DFT results

tetragonal VNb2O7 in P4/mmm / r²SCAN+U+rVV10 / formation energy per atom -2.62 eV per atom
Ca3La2Fe2Nb2As2N6S in I4/mmm / DFT (PBEsol) / formation energy per atom -1.24 eV per atom